r2SCAN+rVV10 predicts that CuBSe₂ (101) (I-42d) grown on BeSe (110) (F-43m) has a work of separation (WoS) of 0.38 J m⁻², a minimum distance across the interface d_min of 2.29 Å and an interfacial dipole of 0.19 eV.
r2SCAN+rVV10 gives SrMg (100) (Pm-3m) grown on Ta₂Ni (110) (I4/mcm) a work of separation (WoS) of 3.07 J m⁻², a minimum distance across the interface d_min of 2.81 Å and a contact potential V_c of -0.62 eV.
r2SCAN+rVV10 gives Fm-3m LaSe(100) on R-3m KLaTe2(10-14) (remark: this method failed a lab check: work of separation) a work of separation (WoS) of 0.58 J m⁻².
r2SCAN+rVV10 predicts that NaF (110) covered by In (101) (remark: this method failed a lab check: a work of adhesion's change between two substrates) has an interfacial cleavage energy of 0.42 J m⁻², a work of adhesion W_ad (at most 2γ_metal) of 0.42 J m⁻² and an angle of contact of 101 °.